Computed values

Crystal & Space group & System & Theory & Remark & Result \\
\hline
FeCo$_3$B$_2$ & Fmm2 & - & SOGGA & - & electronic density of states near the Fermi level (within about 0.2 eV) 1.021 states/eV per atom; spin polarization ratio near the Fermi energy -52.67 %; largest single-site spin moment (m$_{max}$) 2.182 Bohr magnetons \\
ZrNbSi$_2$Bi$_2$ & P4mm & -2.4% uniaxial strain along [001] & r2SCAN & doubtful & electronic density of states near the Fermi level (within about 0.2 eV) 0.316 states/eV per atom \\
paramelaconite (Cu$_4$O$_3$) & - & - & MS-B86bl & doubtful: the average over energy may be far from the value at the Fermi level itself, and can even change the other way & electronic density of states near the Fermi level (within about 0.4 eV) 0.199 states/eV per atom \\
VMo$_7$ & P4/mmm & - & r2SCAN & - & lattice parameter along the a axis 4.431 Å; c-axis lattice parameter 6.271 Å; mass density 9.747 g/cm^3; average nearest-neighbor distance ⟨d$_{NN}$⟩ 2.710 Å \\
MgHfZnCd & I4/mmm & - & r2SCAN & - & electronic density of states near the Fermi level (within about 0.4 eV) 0.364 states/eV per atom; energy per atom referenced to the Pmmm atomic arrangement -21.70 meV per atom \\
In$_2$PbZrO$_6$ & R3 & - & QSGW & - & theoretical electronic band gap 4.48 eV \\
Ge$_4$SiC & P3m1 & - & r2SCAN & - & lattice parameter along the a axis 3.723 Å; c-axis lattice parameter 9.256 Å; mass density 4.942 g/cm^3; average nearest-neighbor distance ⟨d$_{NN}$⟩ 2.215 Å; shortest Si–X distance (X in the first shell) 2.213 Å; longest Si–X distance (X = first-shell neighbor) 2.381 Å \\
MnCuCoAl & F-43m & - & PBEsol & - & lowest zone-center optical phonon frequency (negative if imaginary) 178.2 cm^-1 \\
FePtZnCu & I$\bar{4}$m2 & - & PBEsol & - & mass density 12.27 g/cm^3; average nearest-neighbor distance ⟨d$_{NN}$⟩ 2.608 Å; lattice parameter along the a axis 3.787 Å; c-axis lattice parameter 7.171 Å; ⟨d$_{NN}$⟩ (Zn site, 12-fold coordination) 2.631 Å \\
LaY$_2$ScP$_4$ & Imma & Imma order with 62% unlike pairs & PET-OMat-S (machine-learned potential) & - & B$_0$ 80 GPa \\
ZnSc$_3$AsTe$_4$ & P1 & - & PBEsol & - & electron effective mass m* 2.01 m₀ \\
AgSc$_4$AlSe$_8$ & P$\bar{4}$2m & - & PBEsol & - & volume 27.5 Å^3/atom \\